SevenNet-l3i5 (machine-learned potential) run on ScBiO₃ in No. 155 finished: lowest zone-center optical phonon frequency (negative if imaginary) = 96.88 cm^-1